compound & space group & method & result \\
\hline
LiIrTe$_{2}$ & #164 & PBEsol & C44 37.26 GPa; ν$_{VRH}$ 0.224; polycrystalline longitudinal elastic wave velocity v$_{l}$ 3.419 km s⁻¹; transverse elastic wave velocity in the polycrystal 2.038 km s⁻¹; θ$_{D}$^el 243.2 K \\
MgAg$_{2}$Zn & #225 & LDA & C44 64.99 GPa; ν$_{VRH}$ 0.370 \\
Sc$_{4}$C$_{2}$SSe & #187 & PET-OMAD-S (machine-learned potential) & C44 94.37 GPa; ν$_{VRH}$ 0.202; polycrystalline longitudinal elastic wave velocity v$_{l}$ 7.472 km s⁻¹; transverse elastic wave velocity in the polycrystal 4.566 km s⁻¹; θ$_{D}$^el 603.8 K \\
Cu3NbSe3Te & R3m & PET-OMAD-S+D3(BJ) (machine-learned potential) & C44 31.02 GPa; ν$_{VRH}$ 0.263; polycrystalline longitudinal elastic wave velocity v$_{l}$ 3.485 km s⁻¹; transverse elastic wave velocity in the polycrystal 1.978 km s⁻¹; θ$_{D}$^el 236.8 K \\
CoPt2Si6 & P-3m1 & PET-OMat-S (machine-learned potential) & C44 22.17 GPa; ν$_{VRH}$ 0.399; polycrystalline longitudinal elastic wave velocity v$_{l}$ 5.066 km s⁻¹; transverse elastic wave velocity in the polycrystal 2.079 km s⁻¹; θ$_{D}$^el 283.5 K \\
Lu$_{2}$SnSe & #166 & PET-OMat-S (machine-learned potential) & C44 49.82 GPa; ν$_{VRH}$ 0.340; polycrystalline longitudinal elastic wave velocity v$_{l}$ 3.252 km s⁻¹; transverse elastic wave velocity in the polycrystal 1.603 km s⁻¹; θ$_{D}$^el 181.4 K \\
RuCuAl2 & P63mc & PBEsol & C44 33.18 GPa; ν$_{VRH}$ 0.332; polycrystalline longitudinal elastic wave velocity v$_{l}$ 5.898 km s⁻¹; transverse elastic wave velocity in the polycrystal 2.956 km s⁻¹; θ$_{D}$^el 407.4 K \\
GaAl$_{3}$PSb$_{3}$ & #160 & PET-MAD-S 1.6 (machine-learned potential) & C44 27.53 GPa; ν$_{VRH}$ 0.265; estimated Vickers hardness (empirical correlation) 4.522 GPa; polycrystalline longitudinal elastic wave velocity v$_{l}$ 4.738 km s⁻¹; transverse elastic wave velocity in the polycrystal 2.678 km s⁻¹; θ$_{D}$^el 294.9 K \\
Ga$_{4}$Al$_{4}$NAs$_{7}$ & #160 & PET-OMat-S (machine-learned potential) & C44 31.62 GPa; ν$_{VRH}$ 0.321; estimated Vickers hardness (empirical correlation) 4.042 GPa; polycrystalline longitudinal elastic wave velocity v$_{l}$ 4.840 km s⁻¹; transverse elastic wave velocity in the polycrystal 2.483 km s⁻¹; θ$_{D}$^el 295.0 K \\
Pd2Au2Zn & I4/mmm & PET-OMat-S (machine-learned potential) & C44 56.26 GPa; ν$_{VRH}$ 0.383; polycrystalline longitudinal elastic wave velocity v$_{l}$ 3.683 km s⁻¹; transverse elastic wave velocity in the polycrystal 1.604 km s⁻¹; θ$_{D}$^el 214.0 K \\
NbNi$_{2}$Si$_{2}$ & #139 & PET-OMat-S (machine-learned potential) & C44 89.92 GPa; ν$_{VRH}$ 0.322; polycrystalline longitudinal elastic wave velocity v$_{l}$ 6.546 km s⁻¹; transverse elastic wave velocity in the polycrystal 3.355 km s⁻¹; θ$_{D}$^el 476.0 K \\
BaSrCa$_{2}$Cu & #123 & PET-OMat-S (machine-learned potential) & C44 7.38 GPa; ν$_{VRH}$ 0.274; polycrystalline longitudinal elastic wave velocity v$_{l}$ 3.002 km s⁻¹; transverse elastic wave velocity in the polycrystal 1.675 km s⁻¹; θ$_{D}$^el 159.6 K \\
KAuS$_{2}$ & #127 & PET-OMat-S (machine-learned potential) & C44 4.42 GPa; ν$_{VRH}$ 0.328; polycrystalline longitudinal elastic wave velocity v$_{l}$ 2.870 km s⁻¹; transverse elastic wave velocity in the polycrystal 1.452 km s⁻¹; θ$_{D}$^el 163.6 K \\
AgGa3As2Se2 & P-4m2 & PBEsol & C44 31.32 GPa; ν$_{VRH}$ 0.314; polycrystalline longitudinal elastic wave velocity v$_{l}$ 4.253 km s⁻¹; transverse elastic wave velocity in the polycrystal 2.214 km s⁻¹; θ$_{D}$^el 257.3 K \\
CrSnO$_{4}$ & #198 & PBEsol & C44 19.06 GPa; ν$_{VRH}$ 0.229; polycrystalline longitudinal elastic wave velocity v$_{l}$ 3.516 km s⁻¹; transverse elastic wave velocity in the polycrystal 2.086 km s⁻¹; θ$_{D}$^el 284.1 K \\
Ca$_{2}$Ir & #225 & PBEsol & C44 12.98 GPa; ν$_{VRH}$ 0.322; polycrystalline longitudinal elastic wave velocity v$_{l}$ 3.714 km s⁻¹; transverse elastic wave velocity in the polycrystal 1.903 km s⁻¹; θ$_{D}$^el 214.4 K \\
Ga$_{5}$AlPSb$_{5}$ & #156 & PET-OMat-S (machine-learned potential) & C44 24.25 GPa; ν$_{VRH}$ 0.251; estimated Vickers hardness (empirical correlation) 4.268 GPa; polycrystalline longitudinal elastic wave velocity v$_{l}$ 4.156 km s⁻¹; transverse elastic wave velocity in the polycrystal 2.396 km s⁻¹; θ$_{D}$^el 259.2 K \\
Zn$_{2}$ZrTiO$_{6}$ & #146 & SevenNet-l3i5+D3(BJ) (machine-learned potential) & C44 60.67 GPa; ν$_{VRH}$ 0.346; polycrystalline longitudinal elastic wave velocity v$_{l}$ 6.980 km s⁻¹; transverse elastic wave velocity in the polycrystal 3.390 km s⁻¹; θ$_{D}$^el 508.1 K \\
Hg2Zn4S3Se3 & P3m1 & PET-OMAD-S (machine-learned potential) & C44 20.29 GPa; ν$_{VRH}$ 0.335; polycrystalline longitudinal elastic wave velocity v$_{l}$ 3.934 km s⁻¹; transverse elastic wave velocity in the polycrystal 1.959 km s⁻¹; θ$_{D}$^el 231.1 K \\
Pb$_{2}$Si & #156 & PET-MAD-S 1.6 (machine-learned potential) & C44 13.62 GPa; ν$_{VRH}$ 0.332; polycrystalline longitudinal elastic wave velocity v$_{l}$ 2.920 km s⁻¹; transverse elastic wave velocity in the polycrystal 1.464 km s⁻¹; θ$_{D}$^el 151.1 K \\
YCo$_{2}$Ag & #123 & MACE-MPA-0 (machine-learned potential) & C44 67.64 GPa; ν$_{VRH}$ 0.330; polycrystalline longitudinal elastic wave velocity v$_{l}$ 4.468 km s⁻¹; transverse elastic wave velocity in the polycrystal 2.253 km s⁻¹; θ$_{D}$^el 297.0 K \\
SrNb$_{2}$O$_{6}$ & #162 & PBEsol & C44 36.92 GPa; highest phonon frequency at q = 0 for the cell used in the calculation 730.6 1/cm; ν$_{VRH}$ 0.316; polycrystalline longitudinal elastic wave velocity v$_{l}$ 5.718 km s⁻¹; transverse elastic wave velocity in the polycrystal 2.968 km s⁻¹; θ$_{D}$^el 408.4 K \\
CuMg2AlTe4 & I-42m & MACE-MPA-0 (machine-learned potential) & C44 21.51 GPa; highest phonon frequency at q = 0 for the cell used in the calculation 276.2 1/cm; ν$_{VRH}$ 0.338; polycrystalline longitudinal elastic wave velocity v$_{l}$ 3.855 km s⁻¹; transverse elastic wave velocity in the polycrystal 1.905 km s⁻¹; θ$_{D}$^el 202.1 K \\
K3In2Br5 & I4/mmm & CAM-B3LYP & C44 4.66 GPa; ν$_{VRH}$ 0.296; polycrystalline longitudinal elastic wave velocity v$_{l}$ 2.745 km s⁻¹; transverse elastic wave velocity in the polycrystal 1.477 km s⁻¹; θ$_{D}$^el 146.1 K \\
BaLaNi$_{2}$Sb$_{2}$ & #164 & SevenNet-l3i5 (machine-learned potential) & C44 21.97 GPa; ν$_{VRH}$ 0.344; polycrystalline longitudinal elastic wave velocity v$_{l}$ 3.651 km s⁻¹; transverse elastic wave velocity in the polycrystal 1.782 km s⁻¹; θ$_{D}$^el 201.7 K \\
AlMo7 & P4/mmm & PET-OMat-S (machine-learned potential) & C44 77.24 GPa; ν$_{VRH}$ 0.340; polycrystalline longitudinal elastic wave velocity v$_{l}$ 5.898 km s⁻¹; transverse elastic wave velocity in the polycrystal 2.904 km s⁻¹; θ$_{D}$^el 388.1 K \\
BaY$_{2}$ZnSe$_{5}$ & #140 & PET-MAD-S 1.6 (machine-learned potential) & C44 29.00 GPa; ν$_{VRH}$ 0.280; polycrystalline longitudinal elastic wave velocity v$_{l}$ 4.187 km s⁻¹; transverse elastic wave velocity in the polycrystal 2.316 km s⁻¹; θ$_{D}$^el 261.9 K \\
Ni$_{2}$CuAl & #139 & PET-OMat-S (machine-learned potential) & C44 117.5 GPa; ν$_{VRH}$ 0.304; polycrystalline longitudinal elastic wave velocity v$_{l}$ 5.983 km s⁻¹; transverse elastic wave velocity in the polycrystal 3.174 km s⁻¹; θ$_{D}$^el 467.4 K \\
La$_{3}$As$_{2}$S & #164 & MACE-MPA-0 (machine-learned potential) & C44 53.45 GPa; ν$_{VRH}$ 0.252; polycrystalline longitudinal elastic wave velocity v$_{l}$ 4.569 km s⁻¹; transverse elastic wave velocity in the polycrystal 2.630 km s⁻¹; θ$_{D}$^el 285.8 K \\
LaAg2Al2 & I4/mmm & SevenNet-l3i5 (machine-learned potential) & C44 28.08 GPa; ν$_{VRH}$ 0.374; polycrystalline longitudinal elastic wave velocity v$_{l}$ 3.956 km s⁻¹; transverse elastic wave velocity in the polycrystal 1.775 km s⁻¹; θ$_{D}$^el 213.2 K \\
Ni$_{5}$GaAs & #123 & SevenNet-l3i5 (machine-learned potential) & C44 72.96 GPa; ν$_{VRH}$ 0.367; polycrystalline longitudinal elastic wave velocity v$_{l}$ 5.238 km s⁻¹; transverse elastic wave velocity in the polycrystal 2.403 km s⁻¹; θ$_{D}$^el 348.9 K \\
SnSiSe$_{4}$ & #82 & PET-OMat-S (machine-learned potential) & C44 13.45 GPa; ν$_{VRH}$ 0.217; polycrystalline longitudinal elastic wave velocity v$_{l}$ 2.365 km s⁻¹; transverse elastic wave velocity in the polycrystal 1.421 km s⁻¹; θ$_{D}$^el 148.4 K \\